Simulation summary

When an O atom (bonded to 3 In and 1 Ga; 2.85 Å from the defect) at an O vacancy (charge 0; the missing O was bonded to 4 In; nearest metals In at 1.8 Å, In at 2.1 Å, In at 2.4 Å, In at 2.6 Å and In at 3.8 Å) in amorphous In-Ga-Zn oxide (In:Ga:Zn = 3:1:1) is calculated with DFT-r2SCAN (remark: such values missed their lab check; a learned potential made the glass), the ¹⁷O C_Q is -2.97 MHz and the EFG asymmetry parameter η is 0.77.
When the band of the symmetric C-H stretch of CH3 bonded to Si (the higher in wavenumber of 2 such; 2 modes per cell) at the reacting site after the step SiMe3Cl → SiMe3* + Cl* on pristine m-HfO<sub>2</sub>(-111) surface (1.3 nm² cell) is calculated with DFT-PBEsol (remark: not checked against measurements; the product may have lower forms), the surface-normal component of the infrared intensity per cell is 2.0 km/mol.
When a F–Hf defect pair (F<sub>O</sub>–Hf<sub>Ge</sub>) in alpha-quartz germanium oxide (P3<sub>1</sub>21) (charge 0, spin 1/2, about C1 symmetry, nucleus: Ge with 3 O at 1.75 to 1.77 Å, with the most spin) is calculated with PBEsol on HSE06 geometries (remark: this charge is never the stable one; the sign means little, as η is near 1), the C<sub>Q</sub>(⁷³Ge) is 14.8 MHz.
We ran HISS on a Si dangling bond (backed by three Si) near the interface of HfSiO4 on Si(001) (0.6 Å into the Si from interface 1, the upper (001) face of Si against HfSiO4, total charge 0, reaction: Si• + H2S → Si-SH + H) (remark: one path at one site in one model; a route with other bond changes is lower; the released atom ends up bonded, not free; an end point may not be fully relaxed; more than one step, with one saddle converged; the path dips below its start; not checked against measurements) and found that its ΔE‡ (forward) is 0.78 eV.
When an O atom (bonded to 4 Zn; 2.95 Å from the defect) at interstitial H (charge -1; as a hydroxyl; nearest metals Zn at 2.2 Å, Zn at 2.4 Å, Zn at 2.5 Å, Zn at 2.5 Å and Zn at 2.6 Å) in In-Zn-O in the amorphous phase (In:Zn at. ratio 1:2) is calculated with DFT-r2SCAN (remark: such values missed their lab check; a learned potential made the glass; it may ionize in a larger cell; metals trap two of the electrons, and in HSE06 such forms are almost never as stable as charge +1; includes a lasting rearrangement of the glass), the ¹⁷O C_Q is -2.51 MHz and the EFG asymmetry parameter η is 0.56.
We ran DFT-r2SCAN on interstitial O in amorphous In-Zn-O with an In/Zn atomic ratio of 1/1 (mean over sites) (remark: a learned potential made the glass; not checked against measurements; it may sooner change its charge at most sites; a lower hop is often missed; the sites that gave a value needn't be typical) and found that its lowest single-hop barrier (charge -2, the spare oxide ion moves on) is 0.74 eV.
When a Cd–Mn defect pair (Cd<sub>Ga</sub>–Mn<sub>Ga</sub>) in α-gallium(III) nitride (in its lowest form at each charge) is calculated with DFT-HSE06 (remark: not checked against measurements), the trace of the relaxation volume tensor for q = -1, E<sub>F</sub> at the VBM is 9.6 Å³, the V<sub>rel</sub> (q = -1, E<sub>F</sub> = CBM) is 3.5 Å³, the formation energy shift per percent of tensile biaxial (001) strain, q = -1, at E<sub>F</sub> = E<sub>V</sub> is -193 meV/%, the dE_f/dε for uniaxial stress ∥ [100] (ε > 0 in tension, q = -1, E<sub>F</sub> = E<sub>VBM</sub>, min. over orientations) is -82 meV/% and the max. dE_f/dε over orientations (uniaxial stress ∥ [100], tensile ε > 0, q = -1, E<sub>F</sub> = E<sub>VBM</sub>) is -57 meV/%.
When AlAs (F-43m) at a substitutional Sn doping level of 3.4×10²⁰ cm⁻³ (Al-site dopant fraction x = 1.56%) (periodic array of neutral dopants, at the undoped r2SCAN lattice, no spin-orbit coupling) is calculated with LAK on r2SCAN geometries (remark: not checked against measurements; its carriers are neither clearly free nor bound), the Sn character of the CBM is 3.2 % and the minority-spin CBM minus majority-spin CBM is 0.002 eV.
When an ordered monolayer of the carboxylic acid C12H24O3 (R-COOH → RCOO* + H*, R = 11-hydroxyundecyl, H* on a surface anion) on clean rutile TiO<sub>2</sub>(110) slab (5.23 molecules per nm², 2 per cell) is calculated with optB88-vdW on rev-vdW-DF2 geometries (remark: not checked against measurements; sensitive to the slab's thickness; not every molecule is bonded to the surface; protons moved, so the layer isn't quite the equation's product), the ΔE<sub>rxn</sub> per molecule (vs uncoated surface + gas, negative if favourable) is -2.84 eV.
When the GeH(GeH<sub>3</sub>)<sub>2</sub>-H + Br<sub>2</sub> reaction (Ge–H oxidation, aqueous, Ge cluster model) (3 further explicit waters, etchant at 1 mol/L, one-step oxidation) is calculated with ωB97M-V/C-PCM//B3LYP-D4 (remark: this method missed its lab check), the ΔG(separated reactants → product complex) at 25 °C is -177.5 kJ/mol.
When the reaction O-H* + O-As(NMe2)2* → (O)2As(NMe2)* + HNMe2 (later ligand exchange; following O-H* + As(NMe2)3 → O-As(NMe2)2* + HNMe2; the grafted As is bonded to one O of the surface) on amorphous SiO<sub>2</sub> with a surface OH density of 4.1 nm⁻² (1.45 nm² cell) is calculated with r2SCAN+rVV10 (remark: one patch of a glass that a learned potential made), the highest occupied level of the slab relative to the vacuum level before the reaction is -5.90 eV, the slab LUMO energy relative to vacuum before the reaction step is -1.44 eV, the vacuum-aligned highest occupied eigenvalue of the slab in the final state without any gas-phase product is -6.00 eV and the E<sub>LUMO</sub> − E<sub>vac</sub> of the slab after reaction, with any gaseous byproduct removed is -1.66 eV.
We ran DFT-r2SCAN on monoclinic (P21/c) HfO2 with La on 6.25% of the cation sites and compensating vacancies on 1.56% of the O sites (clamped to the polar phase's (001) plane at 0% biaxial strain, in its own lowest orientation, one quasi-random Hf30La2O63 cell) (remark: not checked against measurements) and found that its minimum pseudocubic lattice parameter is 5.057 Å, its intermediate axis length of the pseudocubic unit cell is 5.281 Å and its longest pseudocubic lattice constant is 5.296 Å.
We ran rev-vdW-DF2 on the surface reaction TaI(a) → Ta(a) + I(a) over Si-terminated TaSi<sub>2</sub>(10-12) precovered by Si at 15.7 per nm² (1.53 nm² cell) (remark: this method missed its lab check on clean surfaces' barriers; the surface itself rearranges; the layer rearranges into a lower form than its reference; counts from the reactant's rearranged layer; the top may be too high, as its layer is in a higher form than the reactant's; the layer is metastable) and found that its forward barrier E<sub>a</sub>,fwd, referenced to the adsorbed reactant is 0.96 eV.
When the band of the symmetric Cu-Cl stretch of Cl bonded to two Cu (one mode per cell) at the reacting site after the step MoO2Cl2 → MoO2Cl* + Cl* on clean Cu(110) (1.1 nm² cell) is calculated with r2SCAN+rVV10 (remark: not checked against measurements; the product may have lower forms), the surface-normal component of the infrared intensity per cell is 1.9 km/mol.
When the band of the bend of SiH bonded to three Si (2 modes per cell) beside the reacting site before the step SbH3(g) → SbH2* + H* (at two bonded surface atoms (bare Si and bare Si)) on otherwise H-covered Si(110) (1.3 nm² cell) is calculated with DFT-PBEsol (remark: not checked against measurements; rough, from few k-points), the in-plane IR intensity per cell (x + y) is 550 km/mol.
We ran G0W0@ωB97X-D3(BJ)//ωB97X-D3(BJ) on gaseous GaMe2F (name: fluorodimethylgallium) and found that its binding energy of the occupied level numbered 1 from the HOMO, degenerate sets counted once is 10.5 eV.